compound	space group	functional	result
Zr2RhZn	P4/mmm, tetragonal	r2SCAN	maximum ρλ over the transport axes 12.4 ×10⁻¹⁶ Ω m²
Pt7Al3	C2/m	r2SCAN	maximum ρλ over the transport axes 24.7 ×10⁻¹⁶ Ω m²
La4CuN	Pmmn, orthorhombic	r2SCAN	maximum ρλ over the transport axes 31.3 ×10⁻¹⁶ Ω m²
Sr2Ca5Ni2	Cmce, orthorhombic	r2SCAN	maximum ρλ over the transport axes 82.4 ×10⁻¹⁶ Ω m²
PtAgAu2	Cm, monoclinic	r2SCAN	maximum ρλ over the transport axes 12.9 ×10⁻¹⁶ Ω m²
Ca3Cu4Ge4	Immm, orthorhombic	r2SCAN	maximum ρλ over the transport axes 20.1 ×10⁻¹⁶ Ω m²
AgTe2Se	I4/mmm	r2SCAN+rVV10	maximum ρλ over the transport axes 15.8 ×10⁻¹⁶ Ω m²
LaMgSi3	Cmcm, orthorhombic	r2SCAN	maximum ρλ over the transport axes 26.5 ×10⁻¹⁶ Ω m²
HfRu3Ga2	P-3m1, trigonal	r2SCAN	maximum ρλ over the transport axes 14.9 ×10⁻¹⁶ Ω m²
BaNiIrZn	R3m	r2SCAN	maximum ρλ over the transport axes 57.3 ×10⁻¹⁶ Ω m²
La4Rh3Si	Pmm2	r2SCAN	maximum ρλ over the transport axes 36.1 ×10⁻¹⁶ Ω m²
CoZn2Si	P6_3/mmc, hexagonal	r2SCAN	maximum ρλ over the transport axes 54.8 ×10⁻¹⁶ Ω m²
Ho2ReB6	Pbam, orthorhombic	r2SCAN	maximum ρλ over the transport axes 115 ×10⁻¹⁶ Ω m²
La6BiSb3Te2	C2/m, monoclinic	r2SCAN+rVV10	maximum ρλ over the transport axes 31.3 ×10⁻¹⁶ Ω m²
YZr2Rh3	P4/mmm	r2SCAN	maximum ρλ over the transport axes 10.1 ×10⁻¹⁶ Ω m²
BaRhAuSb2	P4/nmm, tetragonal	r2SCAN+rVV10	maximum ρλ over the transport axes 27.4 ×10⁻¹⁶ Ω m²
InCrSeF2	P4/mmm, tetragonal	r2SCAN	maximum ρλ over the transport axes 40.6 ×10⁻¹⁶ Ω m²; transport spin polarisation 7 %
Sr5Al5Sn	P-6m2, hexagonal	r2SCAN	maximum ρλ over the transport axes 41.2 ×10⁻¹⁶ Ω m²
Ta3PdAg	I4mm, tetragonal	r2SCAN	maximum ρλ over the transport axes 34.6 ×10⁻¹⁶ Ω m²
LaAu2Zn	Pnma, orthorhombic	r2SCAN	maximum ρλ over the transport axes 32.2 ×10⁻¹⁶ Ω m²
La3Rh9Sn3Si2	P-62m, hexagonal	r2SCAN	maximum ρλ over the transport axes 80.1 ×10⁻¹⁶ Ω m²
Ba2In2SnBi4	C2/m	r2SCAN+rVV10	maximum ρλ over the transport axes 83.8 ×10⁻¹⁶ Ω m²
Hf4AuAlN2	P-6m2	r2SCAN	maximum ρλ over the transport axes 55.8 ×10⁻¹⁶ Ω m²
BaMg12	I4/mmm, tetragonal	r2SCAN	maximum ρλ over the transport axes 26.9 ×10⁻¹⁶ Ω m²
Sr2Ag12Al5	R-3m, rhombohedral	r2SCAN	maximum ρλ over the transport axes 22.7 ×10⁻¹⁶ Ω m²
HfZr2N3	Immm, orthorhombic	r2SCAN	maximum ρλ over the transport axes 9.54 ×10⁻¹⁶ Ω m²
PdCu3Au4	P4/mmm	r2SCAN	maximum ρλ over the transport axes 10.9 ×10⁻¹⁶ Ω m²
LaSi10	P6_3/mmc, hexagonal	r2SCAN	maximum ρλ over the transport axes 22.6 ×10⁻¹⁶ Ω m²
Mn5Se8	P-3m1, trigonal	r2SCAN	maximum ρλ over the transport axes 40.5 ×10⁻¹⁶ Ω m²; transport spin polarisation 100 %
Zr4IrCu3	R-3m, rhombohedral	r2SCAN	maximum ρλ over the transport axes 15.8 ×10⁻¹⁶ Ω m²
NiRh2Te2	Ibam, orthorhombic	r2SCAN	maximum ρλ over the transport axes 33.8 ×10⁻¹⁶ Ω m²
Y3TaN4	Cmmm	r2SCAN	maximum ρλ over the transport axes 17.3 ×10⁻¹⁶ Ω m²